## La8Zn, (110)-oriented slab, thickness ≈ 8 Å, indexed as {100} in the underlying cubic cell
DFT (r2SCAN) results
near-Fermi-level density of states (DOS, window half-width ≈ 0.2 eV): 1.363 states/eV per atom

## (110)-oriented tetragonal Rh8Ni surface (I4/mmm), thickness t = 22.5 Å
DFT (r2SCAN) results
surface formation energy: 2.59 J/m2

## triclinic Ag3Au2In (P1)
DFT (PBEsol) results
near-Fermi-level density of states (DOS, window half-width ≈ 0.4 eV): 0.292 states/eV per atom
E_mix (ref. Ag5In and Au5In, both R32): -40.79 meV atom⁻¹

## Rh7Pd (Fm-3m), In substituting for Pd, 1 in 4
DFT (r2SCAN) results
a-axis length: 7.660 Å
average of the 12 shortest interatomic distances from the doping site: 2.734 Å
ΔV_atom/V_atom: 0.976 %